DFT results

MGGAC run on CsSbO2 [C2/c, #15], lattice parameters set to RbSbO2 values finished: computed minimum direct band gap = 2.998 eV
DFT-PBEsol run on Cd2HgZnSe4 [Cm, #8], (001) biaxial strain, ε = -1.6% (remark: without LO-TO splitting) finished: highest Γ-point phonon frequency = 214 cm^-1
HSE06+BSE run on Li2SiSe3 [Cc, #9] finished: real part of the complex refractive index at 589 nm with excitonic effects = 2.567
DFT-PBEsol run on Sn4S5 [I4/m, #87], biaxially strained by +2.4% in the (110) plane, cell otherwise fixed (remark: without LO-TO splitting) finished: highest Γ-point phonon frequency = 206 cm^-1
rVV10 run on OsOCl2 [Immm, #71] finished: heat of formation = -0.88 eV atom⁻¹
MS-B86bl run on BaCuAlSi2 [I-4m2, #119] finished: volume = 19.8 A^3/atom
DFT-PBEsol run on Tl3BiSe3 [R3m, #160] finished: CBM effective mass = 0.39 m₀
PET-OMat-S (machine-learned potential) run on CuIn2 [I4/mcm, #140], lattice parameters set to AuIn2 values (remark: doubtful: it relaxed to a cell whose proportions differ from the given one's by over 8%; without LO-TO splitting) finished: highest Γ-point phonon frequency = 118 cm^-1
DFT-PBEsol run on InGaAl2P2Sb2 [P2, #3], (001) biaxial strain, ε = +1.2% finished: strain energy = 2.054 meV per atom, mean in-plane normal stress in the tension-positive convention = 1.059 GPa
PET-OMat-S (machine-learned potential) run on 4H-zinc sulfide finished: lattice thermal conductivity (κxx + κyy + κzz)/3 at 300 K = 26.94 W/(m·K), basal-plane (⊥ c) lattice thermal conductivity at T = 300 K = 28.02 W/(m·K), lattice contribution to the c-axis thermal conductivity at 300 K = 24.80 W/(m·K), κl,avg (300 K, no isotope scattering) = 29.18 W/(m·K); vs experiment: ZnS (cubic, F-43m): thermal conductivity 27 W/(m K) (300 K); ZnS (wurtzite, P63mc): thermal conductivity 27 W/(m K) (in the basal plane)
DFT-HSE06 run on AgZr4InC2 [P-6m2] (remark: without LO-TO splitting) finished: highest Γ-point phonon frequency = 578 cm^-1
SevenNet-l3i5 (machine-learned potential) run on CdBe2Zn2Se5 [R3m] finished: shear modulus (VRH average) = 23.06 GPa, Hill-averaged Young's modulus = 61.00 GPa, C11 = 86.03 GPa, C12 = 38.93 GPa, C13 = 36.88 GPa, C33 = 124.2 GPa